Calculated properties

| Compound | Space group | Case | Method | Remark | Result | observed |
|---|---|---|---|---|---|---|
| HfScV2Al4Sb4 | C222 | 1 + 1 superlattice | DFT-LDA | - | calculated energy band gap 0.00 eV | - |
| tetragonal Sn6SiGe | P-4m2 | 1:1 superlattice | GFN1-xTB (tight binding) | - | V/N 30.8 Å^3/atom | - |
| cubic BaSnO3 | - | - | GGA-PBEsol | - | lattice parameter a 4.129 Å; mass density 7.173 g/cm³; mean distance to the closest neighbouring atom 2.235 Å; average distance between Sn and its 6 nearest neighbours 2.064 Å | a = 4.1 Å (perovskite), density 7.238 g/cm³ |
| tetragonal MnFeNi2 | I-4m2 | - | GGA-PBEsol | not the ground state | magnetic moment 0.54 μB/atom | - |
| AlBSb2 | P-4m2 | - | PET-MAD-S 1.6 (machine-learned potential) | - | V/N 23.5 Å^3/atom | - |
| rhombohedral Mn6InGaC2 | R-3m | 2:2 superlattice | PET-OMat-S (machine-learned potential) | - | V/N 11.5 Å^3/atom | - |
| PtPdTe2Se2 | P2/m | 1 + 1 superlattice | rVV10 | - | average DOS within approximately ±0.4 eV of the Fermi level 0.413 states/eV per atom | - |
| LaPd2Ga2 | P4/nmm | - | GGA-PBE | - | V/N 20.0 Å^3/atom | - |